Computed values

At the PET-OMat-S (machine-learned potential) level, RuCoNi2Si8 (space group P2/m) (-4.5% biaxial strain in the (001) plane, other dimensions held) shows an energy relative to the unstrained cell of 64.66 meV/atom and a mean in-plane stress, positive in tension of -18.79 GPa.
According to DFT (PBE), PbSnHfTiO6 (space group F-43m) (at 9 GPa) has a volume of 13 Å³/atom.
At the MACE-MPA-0 (machine-learned potential) level, La<sub>2</sub>FeSnS<sub>6</sub> (space group Fm-3m) shows a lowest optical phonon at the zone centre (negative if imaginary) of -166.4 cm⁻¹.
At the DFT (PBEsol) level, pyrite-type PtP<sub>2</sub> (space group Pa-3) ((001) plane strained biaxially by -1.5%) shows a lowest optical phonon at the zone centre (negative if imaginary) of 129.1 cm⁻¹, a mean electronic relative permittivity of 18.15 and a long-wavelength refractive index (mean over directions) of 4.260.
At the PBE0 level, CuPt-ordered InP<sub>0.5</sub>As<sub>0.5</sub> (space group R3m) (under uniaxial strain of -0.5% in the [0001] direction) shows a calculated smallest direct gap of 1.272 eV.
As measured, unstrained YB2 (phase not stated) has a band gap of 0 eV (metallic, no gap). At the DFT-LDA level, YB2 (space group P6/mmm) (on the lattice of MgB2) shows a calculated band gap of 0.0 eV.
According to PET-MAD-S 1.6 (machine-learned potential), ordered Sc<sub>0.4</sub>In<sub>0.2</sub>Al<sub>0.4</sub>N (space group R-3m) ((11-20) plane strained biaxially by -3.6%) has an energy relative to the unstrained cell of 44.88 meV/atom and a mean in-plane stress, positive in tension of -20.57 GPa.
According to DFT (r2SCAN), GeSi5N8 (space group I-4) (+1.5% biaxial strain in the (100) plane) has an energy relative to the unstrained cell of 5.284 meV/atom and a mean in-plane stress, positive in tension of 5.758 GPa.
At the MACE-MPA-0+D3(BJ) (machine-learned potential) level, ordered MoS<sub>1.5</sub>Se<sub>0.5</sub> (space group R3m) ((0001) plane strained biaxially by -2%) shows a volume of 18 Å³/atom.
In experiments on MnNi (L1_0, P4/mmm) at ambient pressure, a = 2.6, c = 3.55 Å (small primitive tetragonal cell). At the DFT (PBE) level, L10 MnNi (space group P4/mmm) (at 9 GPa) (remark: doubtful: the run may have ended in a false, metastable or unconverged electronic or spin state) shows a lattice constant a of 2.488 Å, a lattice constant c of 3.567 Å, a density of 8.543 g/cm³, a mean distance to the nearest neighbour of 2.488 Å, a shortest distance from Mn to its first shell of neighbours of 2.488 Å and a longest distance from Mn to its first shell of neighbours of 2.505 Å.
In experiments on ZrC (Fm-3m), the shear modulus is 178 GPa (B1, 300 K), the Young's modulus is 400 GPa (ceramic, typical value), the C11 is 472 GPa (rock salt, single crystal) and the C12 is 98.7 GPa (single crystal, 298 K, carbon-deficient, ZrC0.89 to ZrC0.94). At the DFT-LDA level, rocksalt ZrC shows a density of states within about 0.2 eV of the Fermi level of 0.156 states/eV per atom, a mean Fermi velocity of 5.519 10⁵ m/s, a shear modulus (Hill average) of 179.6 GPa, a Young's modulus (Hill average) of 436.0 GPa, an elastic constant C11 of 531.9 GPa and an elastic constant C12 of 115.1 GPa.
At the SevenNet-l3i5 (machine-learned potential) level, MnFe2Co8Ni (space group Cmm2) (-1.2% biaxial strain in the (001) plane) shows a volume of 11 Å³/atom.